First-principles data

Within rev-vdW-DF2//r2SCAN+rVV10, the etch step (*N)SiF3 + HF(g) + HF(g) → *NH + HF(g) + SiF4(g) (HF breaking the last Si-N back bond, with a second HF as the proton's relay; once the site has reacted with 2 HF) on amorphous Si3N4 with 4.3 NH2 and 4.3 NH per nm² (bonded neighbors of one Si in the initial state: F (1.58 Å), F (1.58 Å), F (1.58 Å), N (1.67 Å), lateral cell area 1.16 nm²) (remark: not checked against measurements; a proton is already shared or passed in the adsorbed state; one patch of a glass that a learned potential made; one site of one small amorphous model; the surface is metastable, as it has a lower form) is found to have a co-adsorption energy of both molecules before reaction (negative if bound) of -1.66 eV.